Computed values

Compound, Symmetry, Case, Method, Remark, Result
Pt1 Se6 Ta1 Ti1, Cm, 1 GPa, PBEsol+DMFT, -, maximum long-time d-shell magnetic moment in the paramagnetic phase 0.264 μ_B; maximum short-time (τ = 0) d-shell moment 1.519 μ_B; mass enhancement m*/m 1.136
MgLa2CoC, P4/mmm, at 8 GPa, GGA-PBEsol, -, volume per atom 19.4 Å3/atom
SrCu3Sn4O12, Im-3, -, PBEsol+SOC, -, calculated energy gap 0.78 eV
Ca2 In1 La1 Si1, I4mm, -, r²SCAN, -, calculated energy gap 0.00 eV
ordered HgS0.2Te0.8, Imm2, biaxially strained by +1% in the (010) plane, PET-OMAD-S (machine-learned potential), -, volume per atom 32.9 Å3/atom
Mo1 Ti2 Zr1, P4/mmm, -, PET-MAD-S 1.6 (machine-learned potential), without LO-TO splitting, top zone-centre optical mode 284 cm-1
Au1 Cs5 O2 Te1, P4/mmm, -, LDA, doubtful, effective mass of electrons 0.92 m0
Al6S2OSe6, Imm2, -, HSE, -, lattice parameter a 11.22 Å; b-axis lattice constant 11.46 Å; c-axis lattice parameter 5.613 Å; ρ 3.292 g/cc; average nearest-neighbor distance 2.177 Å
Al2 C2 Cr1 Ti3, P3m1, -, GGA-PBEsol, -, formation energy -0.62 eV atom⁻¹
Cu1 Ir1 O6 Sr3, C2/c, -, GGA-PBEsol, -, calculated energy gap 0.00 eV
Fe6 Ge6 Ni1, Immm, -, r²SCAN, -, calculated energy gap 0.00 eV
Mg2Sc2O5, P63/mmc, -, HSE, -, calculated energy gap 4.51 eV
La3 Si4 Sn2, C2/m, same cell size and shape as La3Ga4Sn2, r²SCAN, -, average nearest-neighbor distance 2.721 Å; average of the 3 shortest interatomic distances from the Si site 2.544 Å
Pt1 Te4 W1, R-3m, -, r²SCAN+rVV10, -, volume per atom 27.2 Å3/atom
As1 Bi1 Rb2 Sn2, P3m1, -, TPSSh, -, calculated lowest direct band-gap energy E_dir 0.509 eV
Bi3 Ni1 Pt1, P2_1/m, -, r²SCAN, -, shortest Ni–neighbor distance in the first coordination shell 2.586 Å; longest center-to-vertex distance in the Ni coordination polyhedron 2.876 Å
tetradymite-type Sb2SeTe2, R-3m, -, r²SCAN+D4, doubtful: it includes the strain energy of another functional's geometry, formation energy -0.20 eV atom⁻¹
alpha-CF4, C2/c, at 2 GPa, DD-r²SCANH, -, calculated lowest direct band-gap energy E_dir 17.40 eV
Ge1 La1 Te3, P-31m, same cell size and shape as LaSiTe3, rev-vdW-DF2, -, calculated lowest direct band-gap energy E_dir 0.835 eV
PdSi2, C2/m, -, r²SCAN, -, volume per atom 15.6 Å3/atom
MnCo7, P-6m2, -, r²SCAN, doubtful, volume per atom 11.1 Å3/atom
C1 Mn2 Si1 Zr1, Cmcm, treated as non-magnetic, GGA-PBEsol, -, volume per atom 12.1 Å3/atom
S1 Sc2 Y1, R-3m, -, SevenNet-l3i5 (machine-learned potential), -, elastic tensor component C44 18.14 GPa; Voigt-Reuss-Hill Poisson ratio ν_VRH 0.329; aggregate compressional wave velocity V_P 4.784 km s⁻¹; polycrystalline transverse sound velocity 2.415 km s⁻¹; Θ_D (elastic) 279.6 K
Lu1 Mg3 N3 O3 Ti2, C2/m, -, r²SCAN, -, formation energy -2.26 eV atom⁻¹